First-principles data

According to GLLB-SC, ordered Mg0.125Cd0.5Zn0.375S (space group P3m1, No. 156) has a hole effective mass (harmonic mean over directions) of 0.608 m_0.